Computed values

a single Co adatom on Cu(111) with In in a quarter of its top layer
functional: transition-state theory on RPBE with r2SCAN+rVV10's prefactor
remark: not checked against measurements; the added element's arrangement is assumed; the prefactor is assumed, and may be tenfold off
exchange rate per path with a surface atom at 25 °C: 6.5 s⁻¹
exchange rate per path with a surface atom at 100 °C: 1500 s⁻¹
exchange rate per path with a surface atom at 250 °C: 690000 s⁻¹
exchange rate per path with a surface atom at 400 °C: 2.1e+07 s⁻¹